tetragonal PdPb₂Bi₂ (P4/nmm) was studied in PBEsol with the coupling to phonons, with spin-orbit coupling, where its electronic heat capacity coefficient γ_el (SOC included) equals 13.42 mJ/(mol K²).
Mg2Zn7V6O24 (I-4) was studied in HSE06, where its computed smallest direct gap equals 4.55 eV, its density ρ equals 4.41 g cm⁻³ and its decomposition energy ΔE_d (compound minus competing phases) equals 43 meV/atom.
Within HSE06, SnSi (F-43m) is found to have an E_f of 0.1 eV atom⁻¹.
monoclinic HgBe₃I₈ (Cc) was studied in r²SCAN, where its modulus of elasticity in shear equals 1 GPa and its E-modulus equals 2 GPa.
Ca2CdBi2 (Pm) was studied in r²SCAN, where its average volume per atom equals 31 Å3/atom.
monoclinic NiPdO₃ (C2/m) was studied in r2SCAN+U, where its site magnetic moment (max.) equals 1.68 μ_B, its magnetization equals 0.00 T and its min(E_non-FM) − E_FM equals -19 meV per magnetic atom.
The (201) facet of monoclinic Pb₂S₅ (C2) was studied in r2SCAN+rVV10, where its specific surface energy equals 0.5 J m-2.
The (310) facet of monoclinic Be₂ClF₇ (Cc) was studied in r2SCAN+rVV10, where its specific surface energy equals 0.4 J m-2.
Within rev-vdW-DF2, monoclinic Sb₄Te (P2₁/m) is found to have a computed energy band gap of 0.0 eV.
Within r2SCAN+rVV10, Pm3S4 (I-43d) is found to have an average volume per atom of 22 Å3/atom.
Within Boltzmann equation in the hybrid HSE06, trigonal SrAlGeO₃(BO₃) (P3̄) (temperature: 300) is found to have an average lattice thermal conductivity at 300 K from the Boltzmann transport equation (HSE06) of 7.76 W/m·K, a smallest eigenvalue of the HSE06 κ_l tensor at 300 K of 3.09 W/m·K, a κ_lat anisotropy (most conductive over least conductive direction) at T = 300 K in HSE06 of 3.3, an average frequency-normalised phonon broadening at 300 K at the HSE06 level of 1.3 % and a coherence fraction κ_C/κ_L at 300 K (HSE06, BTE) of 5.79 %.
Cu2SiTe3 (Cmc21) (temperature: 300, mass of: Cu, mass: 107.9) was studied in Boltzmann equation in r2SCAN+rVV10, with Cu's mass set to 107.9, where its r2SCAN Boltzmann-transport lattice thermal conductivity κ_lat at 300 K, averaged over x, y and z, with the mass of one element artificially changed equals 5.02 W/m·K, its lattice thermal conductivity along the most conductive direction at 300 K (BTE, r2SCAN, atomic mass of one element changed) equals 5.21 W/m·K, its lattice thermal conductivity along the least conductive direction at 300 K (BTE, r2SCAN, one element's atomic mass modified) equals 4.82 W/m·K, its r2SCAN-BTE phonon thermal conductivity anisotropy factor (highest/lowest direction) at 300 K after changing the atomic mass of one element equals 1.08, its mean phonon thermal conductivity of the isotopically pure crystal at 300 K from the Boltzmann transport equation in r2SCAN, with the mass of one element altered equals 5.09 W/m·K and its average phonon linewidth-to-frequency ratio at 300 K from the r2SCAN Boltzmann transport equation with the mass of one element modified equals 1.60 %.
orthorhombic FeTi₂TaO₈ (Cmmm) was studied in derived from displacements and Berry phases for the dielectric response (r2SCAN+U), where its lowest polar transverse optical phonon frequency ω_TO equals 88 cm^-1.
Within r2SCAN+rVV10, the (001) facet of orthorhombic BiMo₃Te₃ (Imma) is found to have a work function of 4.6 eV.
Within r²SCAN, HfPdGe (F-43m) (temperature: 300) is found to have a c-axis lattice thermal conductivity at 300 K from the Boltzmann transport equation with r2SCAN of 18.76 W/m·K.
Within PBEsol, from the optical spectrum, cubic Mg₄Pd₅Sn₄ (P4̄3m) (wavelength: 633, thickness: 10) is found to have a free-carrier plasma frequency ω_p of 5.98 eV.